Simulation summary

- ScNaCs$_2$H$_6$, (110) surface slab, about 9 Å thick, with Br for the outermost H: HSE06 CBM depth below vacuum 3.08 eV
- hexagonal ordered LaAs$_{0.5}$Sb$_{0.5}$ (11$\bar{2}$0) in No. 194, 8.8 Å film: HSE06 CBM depth below vacuum 3.13 eV
- Ga6P5As in P31m, (10-10) surface, 11.6 Å film: PBEsol CBM depth below vacuum 3.98 eV
- monoclinic magnesium germanium nitride (010) in No. 14, 9.8 Å film: HSE06 CBM depth below vacuum 2.71 eV
- rhombohedral HfSHBr in No. 160, nanosheet, 1 layer: MS1 (remark: doubtful) CBM depth below vacuum 4.09 eV
- orthorhombic Pb$_4$SrSe$_5$ (010) in No. 71, 9.2 Å film: HSE06 CBM depth below vacuum 3.17 eV
- CsLiSeO4 in F-43m, (110) surface, 5.8 Å film: PBEsol CBM depth below vacuum 1.60 eV
- monoclinic AlGa$_3$InP$_5$ (010) in No. 8, 3.9 Å film: HSE12 CBM depth below vacuum 3.37 eV
- alpha-sodium monouranate (100), 11.4 Å film: PBEsol CBM depth below vacuum 4.03 eV
- orthorhombic silver(III) oxide (110) in No. 43, 16.2 Å film: r2SCAN CBM depth below vacuum 6.14 eV
- NiSrF$_4$, (010) surface slab, about 7 Å thick (on the ordered crystal's own axes), with Br for the outermost F: vdW-DF-cx CBM depth below vacuum 5.83 eV
- BiSbSeTe2 in R-3m, sheet, 3 layers: r2SCAN+D3(BJ) (remark: doubtful) CBM depth below vacuum 4.43 eV
- orthorhombic SnGe$_5$ (100) in No. 36, 12.3 Å film, hydrogen-capped: r2SCAN CBM depth below vacuum 3.38 eV
- monoclinic Ga$_4$NP$_2$As (010) in No. 8, 5.6 Å film: r2SCAN+D4 CBM depth below vacuum 4.62 eV
- orthorhombic cesium tribromide (010) in No. 62, 13.1 Å film: LDA CBM depth below vacuum 4.05 eV
- monoclinic ordered Cd$_{0.8}$Zn$_{0.2}$Te (010) in No. 8, 9.0 Å film: N12 CBM depth below vacuum 3.55 eV
- rhombohedral Zn$_2$HgS$_2$Se (11$\bar{2}$0) in No. 160, 7.9 Å film: HISS CBM depth below vacuum 3.81 eV
- trigonal ZrP$_2$O$_6$F$_2$ in No. 164, nanosheet, 1 layer: HSEsol CBM depth below vacuum 3.19 eV
- tetragonal SnCd$_4$Se$_5$ (100) in No. 139, 8.1 Å film: HSE06 (remark: doubtful: this k-mesh is coarse for a metal) CBM depth below vacuum 3.91 eV
- monoclinic Pt$_2$SSe$_2$Te in No. 4, nanosheet, 1 layer: HSE06 (remark: doubtful) CBM depth below vacuum 3.73 eV
- tetragonal MgBaAsF (100) in No. 129, 8.7 Å film: r2SCAN+SOC CBM depth below vacuum 2.15 eV
- trigonal SnTi$_2$O$_6$ (10$\bar{1}$1) in No. 162, 12.4 Å film: r2SCAN+D3(BJ)-ATM CBM depth below vacuum 4.85 eV
- orthorhombic TaLaN$_2$O (010) in No. 57, 11.2 Å film: HSE06 CBM depth below vacuum 3.17 eV
- Co2TeO3Cl2, N substituting for O (site 2 of 2) in a sheet, 1 in 12: PBEsol (remark: doubtful) CBM depth below vacuum 5.84 eV